Computed values

DFT-r2SCAN run on Mg3CdO4 (space group Pmn2_1, no. 31), Sb_Mg (site 1 of 2), 1 out of 12 finished: a = 6.703 Å, b-axis length = 5.968 Å, c = 5.295 Å, average nearest-neighbor distance at the 4-coordinate dopant site = 2.177 Å, relative change in volume per atom = 3.407 %
DFT-r2SCAN run on PbNbF6 (space group Fm-3m, no. 225), Bi_Nb, 1 out of 4 (remark: doubtful: the cells may differ in a second way, such as a distortion that only some of them made, so their differences needn't come from the stated change) finished: relative change in volume per atom = -0.372 %
DFT-PBEsol run on IrNi5Zn4 (space group P4/mmm) finished: C33 = 229.4 GPa, C44 = 128.5 GPa, VRH Poisson's ratio = 0.305, aggregate compressional wave velocity VP = 5.383 km/s, transverse elastic wave velocity in the polycrystal = 2.850 km/s, Debye temperature derived from elastic moduli = 418.5 K
DFT-PBEsol run on Sc3AuGa2 (space group P4/mmm) finished: formation energy per atom = -0.71 eV atom⁻¹